Crystal; Space group; Case; Theory; Remark; Result
AlN; -; Ta replacing Al; HSE; -; "ε(+2/+1) − E_v 3.31 eV; E_c − ε(+2/+1) 2.29 eV; ε(+1/0) − E_v 4.02 eV; E_c − ε(+1/0) 1.58 eV; ε(0/−1) − E_v 5.38 eV; E_c − ε(0/−1) 0.22 eV"
Mg₄ZnSe₅; R3m, No. 160; antisite Mg on the Zn sublattice; DD-RSH-CAM; -; "ε(+2/0) − E_v 0.32 eV; E_c − ε(+2/0) 3.69 eV"
Cu6SnWS8; F-43m; N on S's site, site 16e at 0.88 0.88 0.88; DD-RSH-CAM; -; "ε(0/−1) − E_v 1.12 eV; E_c − ε(0/−1) 1.05 eV"
Au₂(Se₂O₅)(SeO₃)₂; C2/c, No. 15; Cl replacing O, site 8f at 0.13 0.05 0.75; HSE; further charges may be stable; "ε(+1/0) − E_v 2.21 eV; E_c − ε(+1/0) 0.77 eV"